Calculated properties

formula & symmetry & system & theory & result \\
\hline
AgNCO & R3m & on the lattice of NaNCO & PBEsol & computed E$_{g}$^dir 1.689 eV \\
C7H5Br2NO2 & P-1 & at 1 GPa & DD-RSH-CAM & computed electronic band gap 4.98 eV \\
TlSe-type InGaTe$_{2}$ & - & +2% uniaxial strain along [100] & TM & volume per atom 28.5 Å³/atom \\
TaCo5Al4 & P4/mmm & - & PBEsol & electronic DOS in a window of about ±0.2 eV centered on the Fermi energy 0.415 states/eV per atom \\